| Compound | Symmetry | Method | Result |
|---|---|---|---|
| LiPt | P-6m2 | the bands' velocities (r2SCAN, with PBEsol's spin-orbit correction) | unscreened plasma frequency ω_p from the r²SCAN functional 6.41 eV |
| NiSm₂P₂ | P6₃/mmc, #194 | r2SCAN | unscreened plasma frequency ω_p from the r²SCAN functional 2.61 eV; r2SCAN resistivity of a square wire of width 8 nm at 300 K 56.5 uOhm cm; Ziman resistivity ρ_e-ph at T = 77 K 5.41 uOhm cm; Drude momentum relaxation time at T = 300 K calculated with r²SCAN 18.5 fs; phonon-limited temperature coefficient of resistivity α (r2SCAN, 300 K) 0.375 % per K; resistivity ratio of the least conductive to the most conductive direction at the r2SCAN level 2.53 |
| MgCu2-type terbium dialuminide | - | r2SCAN | unscreened plasma frequency ω_p from the r²SCAN functional 3.57 eV; r2SCAN resistivity of a square wire of width 8 nm at 300 K 70.3 uOhm cm; phonon-limited resistivity at 77 K from the Ziman formula (r2SCAN) 6.07 uOhm cm; Drude momentum relaxation time at T = 300 K calculated with r²SCAN 8.6 fs; phonon-limited temperature coefficient of resistivity α (r2SCAN, 300 K) 0.376 % per K; resistivity ratio of the least conductive to the most conductive direction at the r2SCAN level 1.00 |
| Ta5Re3 | P4/mmm | the bands' velocities (r2SCAN, with PBEsol's spin-orbit correction) | unscreened plasma frequency ω_p from the r²SCAN functional 5.03 eV |
| Hf6CoSb2 | P-62m | the bands' velocities (r2SCAN, with PBEsol's spin-orbit correction) | unscreened plasma frequency ω_p from the r²SCAN functional 3.29 eV |
| CaPt3B | P4mm | the bands' velocities (r2SCAN, with PBEsol's spin-orbit correction) | unscreened plasma frequency ω_p from the r²SCAN functional 4.41 eV |
| Tb2PtAl4Si2 | I4/mmm | r2SCAN | unscreened plasma frequency ω_p from the r²SCAN functional 3.98 eV; r2SCAN resistivity of a square wire of width 8 nm at 300 K 34.2 uOhm cm; phonon-limited resistivity at 77 K from the Ziman formula (r2SCAN) 3.70 uOhm cm; Drude momentum relaxation time at T = 300 K calculated with r²SCAN 11.3 fs; temperature coefficient of the phonon-limited resistivity at 300 K 0.378 % per K; resistivity ratio of the least conductive to the most conductive direction at the r2SCAN level 4.53 |
| ThRe2Si2 | Imma | r2SCAN | unscreened plasma frequency ω_p from the r²SCAN functional 2.55 eV; r2SCAN resistivity of a square wire of width 8 nm at 300 K 40.5 uOhm cm; phonon-limited resistivity at 77 K from the Ziman formula (r2SCAN) 8.40 uOhm cm; Drude momentum relaxation time at T = 300 K calculated with r²SCAN 13.1 fs; temperature coefficient of the phonon-limited resistivity at 300 K 0.377 % per K; resistivity ratio of the least conductive to the most conductive direction at the r2SCAN level 3.73 |
| TaInS₂ | P-6m2, #187 | the bands' velocities (r2SCAN, with PBEsol's spin-orbit correction) | unscreened plasma frequency ω_p from the r²SCAN functional 3.81 eV |
| Hf₆C₅ | C2/m, #12 | r2SCAN | unscreened plasma frequency ω_p from the r²SCAN functional 3.83 eV; r2SCAN resistivity of a square wire of width 8 nm at 300 K 29.6 uOhm cm; Ziman resistivity ρ_e-ph at T = 77 K 1.58 uOhm cm; Drude momentum relaxation time at T = 300 K calculated with r²SCAN 19.4 fs; phonon-limited temperature coefficient of resistivity α (r2SCAN, 300 K) 0.482 % per K; resistivity ratio of the least conductive to the most conductive direction at the r2SCAN level 1.44 |
| La5B2N6 | C2/m | r2SCAN | unscreened plasma frequency ω_p from the r²SCAN functional 1.91 eV; r2SCAN resistivity of a square wire of width 8 nm at 300 K 65.0 uOhm cm; phonon-limited resistivity at 77 K from the Ziman formula (r2SCAN) 5.83 uOhm cm; Drude momentum relaxation time at T = 300 K calculated with r²SCAN 23.7 fs; phonon-limited temperature coefficient of resistivity α (r2SCAN, 300 K) 0.434 % per K; ratio of the largest to the smallest principal resistivity 6.87 |
| Ir₃Y₂Si | R-3m, #166 | r2SCAN | unscreened plasma frequency ω_p from the r²SCAN functional 4.44 eV; r2SCAN resistivity of a square wire of width 8 nm at 300 K 30.3 uOhm cm; phonon-limited resistivity at 77 K from the Ziman formula (r2SCAN) 6.12 uOhm cm; Drude momentum relaxation time at T = 300 K calculated with r²SCAN 7.2 fs; phonon-limited temperature coefficient of resistivity α (r2SCAN, 300 K) 0.356 % per K; resistivity ratio of the least conductive to the most conductive direction at the r2SCAN level 1.99 |